Simulation summary

| crystal | symmetry | system | method | remark | result |
|---|---|---|---|---|---|
| In4SnSe8 | R3m | - | DFT-r2SCAN | - | lattice constant a 7.963 Å; lattice constant c 19.47 Å; density 5.637 g/cm³; mean distance to the nearest neighbour 2.648 Å |
| In2AlGa3Se6 | P1 | Cm site ordering | M06-2X | - | calculated band gap 3.92 eV |
| Mg3Pt2Sn2 | R-3m | - | DFT-r2SCAN | - | density 8.614 g/cm³; mean distance to the nearest neighbour 2.726 Å; lattice constant a 4.611 Å; lattice constant c 22.00 Å; mean distance from the Sn site to its 10 nearest neighbours 2.937 Å |
| ZrTiPd2Si2 | R3m | - | DFT-r2SCAN | - | mean electron mass 0.96 electron masses |
| IrPtAg2Al4 | P4mm | - | DFT-r2SCAN | - | density of states within about 0.2 eV of the Fermi level 0.272 states/eV per atom |
| ScTiNO2 | Imma | - | DFT-r2SCAN | doubtful: the gap is so narrow that the bands may be inverted | hole mass (harmonic mean over directions) 0.218 m_e |
| V3Cr4 | R-3 | under uniaxial strain of -0.5% in the [0001] direction | DFT-r2SCAN | - | density of states within about 0.4 eV of the Fermi level 0.869 states/eV per atom; energy relative to the unstrained cell 0.147 meV/atom; uniaxial stress, positive in tension -0.698 GPa |
| SnMoS2Se2 | Pm | - | r2SCAN+rVV10 | - | energy of formation -0.49 eV per atom |
| BiAlO3 | P21/m | - | DFT-HSE06 | - | volume 13.2 Å³ per atom |
| Sc4RhCo2Hg | R-3m | - | DFT-PBEsol | - | energy of formation -0.49 eV per atom |
| Ag3CuBr8 | R-3m | at 4 GPa | DFT-PBEsol | - | density of states within about 0.4 eV of the Fermi level 0.754 states/eV per atom |
| MgAg4P2 | P42/mnm | - | DFT-HSE06 | doubtful | density of states within about 0.4 eV of the Fermi level 0.070 states/eV per atom |
| MoFe3Te4 | P-43m | - | DFT-r2SCAN | doubtful | energy of formation 0.00 eV per atom |
| Ag2CdSnS2Se2 | Fmm2 | - | DFT-r2SCAN | - | volume 26.2 Å³ per atom |
| Ga2Al2As3Sb | R3m | keeping the Ga2Al2P3Sb lattice | PET-MAD-S 1.6 (machine-learned potential) | - | shear modulus (Hill average) 36.95 GPa; Young's modulus (Hill average) 97.32 GPa; elastic constant C11 143.9 GPa; elastic constant C12 63.33 GPa; elastic constant C13 55.14 GPa; elastic constant C33 162.7 GPa |
| GaAl3BN5 | R3m | keeping the InAl3BN5 lattice | DFT-HSE06 | - | calculated band gap 3.68 eV |